MnBe2 [P6_3/mmc, no. 194], +1.6% (0001) biaxial strain by PBEsol → lattice strain perpendicular to the (0001) planes -0.670 %
YFe3 [R-3m], -1.6% biaxial strain in the (0001) plane by PBE → lattice strain perpendicular to the (0001) planes 1.060 %
AlNbTiC [P-6m2, no. 187], -1% (0001) biaxial strain by PBEsol → lattice strain perpendicular to the (0001) planes 0.650 %
NbScSe4 [P-6m2, no. 187], -2.4% (0001) biaxial strain by PBE+D3(BJ) → lattice strain perpendicular to the (0001) planes 2.027 %
Ba2H3NO6 [P-62m, no. 189], +3.6% (0001) biaxial strain by PBEsol → lattice strain perpendicular to the (0001) planes -2.084 %
hexagonal Sb2Te [P-3m1, no. 164], +0.5% (0001) biaxial strain by PBE+D3(BJ) → lattice strain perpendicular to the (0001) planes -0.539 %
alpha-FeF3, -1.5% (0001) biaxial strain by PBE → lattice strain perpendicular to the (0001) planes 0.495 %
ReNb3S4Se4 [P3m1, no. 156], +1% (0001) biaxial strain by r²SCAN+D3(BJ) → lattice strain perpendicular to the (0001) planes -0.265 %
ordered Sn0.2Si0.8 [R3m, no. 160], +1.2% (0001) biaxial strain by PBEsol → lattice strain perpendicular to the (0001) planes -0.539 %
Pt2Ti2GeSi [R3m, no. 160], +1.6% (0001) biaxial strain by PBE → lattice strain perpendicular to the (0001) planes -1.158 %
InGaSe2 [P-6m2], -0.8% biaxial strain in the (0001) plane by r²SCAN+D3(BJ) → lattice strain perpendicular to the (0001) planes 0.393 %
ZnSnN2 [R3m], -2% biaxial strain in the (0001) plane by r2SCAN → lattice strain perpendicular to the (0001) planes 1.256 %
Sc7Mg [P-6m2, no. 187], -2.4% (0001) biaxial strain by LDA → lattice strain perpendicular to the (0001) planes 1.790 %
Ge4SnSiN8 [R3m, no. 160], +1% (0001) biaxial strain by PBEsol → lattice strain perpendicular to the (0001) planes -0.372 %
Zr4C3N [R-3m], -2.25% biaxial strain in the (0001) plane by PBEsol → lattice strain perpendicular to the (0001) planes 1.296 %
rhombohedral TiBaO3, +1.5% (0001) biaxial strain by PBEsol → lattice strain perpendicular to the (0001) planes -0.446 %